DFT results

GaInO₄Zn in P2/m, No. 10, vacancy-H pair (V_{In}–Hᵢ), Ga and Zn ordered in rows, charge -1, spin 1/2, on the In site with 6 O at a mean 2.19 Å, about Cs symmetry, nucleus: O with 1 Zn at 2.02 Å and 2 In at 2.22 to 2.23 Å, with the most spin by HSE -> net p-electron spin within the atom's projector augmented-wave sphere 0.721 electrons
interstitially incorporated Sn in amorphous Al₂O₃, in charge state +4, EF = (E_VBM + E_CBM)/2, averaged over the most favourable site per cell by r2SCAN+rVV10 on r2SCAN geometries (remark: not checked against measurements; a learned potential made the glass) -> solution energy relative to bulk Sn 3.97 eV, solution energy relative to a free tin atom 0.59 eV
baddeleyite-type HfO₂, N-vacancy pair (NO–VO), charge 0, spin 1/2, on the O site with 4 Hf at a mean 2.20 Å and the O site with 3 Hf at a mean 2.08 Å, about C1 symmetry, nucleus: O with 4 Hf at 2.15 to 2.28 Å, 6.05 Å from the atom with the most spin by DD-PBE0 on HSE06 geometries -> ¹⁷O hyperfine coupling (Axx + Ayy + Azz)/3 -9.57 MHz, ¹⁷O anisotropic HFCC A_aniso (A∥ = A_iso + 2A_aniso) -1.05 MHz, eQV_zz/h at the ¹⁷O nucleus -0.97 MHz, N↑ − N↓ in the atom's Voronoi cell 0.008 electrons
amorphous 3:1:2 indium-gallium-zinc oxide, O atom (of a hydroxyl; neighbours Zn at 1.99 Å (which has 5 O), In at 2.21 Å (6 O), In at 2.45 Å (6 O); H at 0.967 Å; 0.97 Å from the defect) at interstitial H (charge +1; as a hydroxyl; nearest metals Zn at 2.5 Å, Ga at 2.5 Å, In at 2.6 Å, In at 2.8 Å and In at 2.9 Å), 1 eV smearing, energy calibration from the experimental ZnO peak position by r2SCAN with half a core hole (remark: not checked against measurements; a learned potential made the glass) -> σ_peak (O K-edge absorption, 1st of 4 peaks) 1.31 Mb, σ_peak (O K-edge, 2nd of 4 peaks) 1.15 Mb, absolute height of the 3rd of 4 oxygen K-edge absorption peaks 0.55 Mb, σ_abs at the 4th of 4 O K-edge maxima 0.55 Mb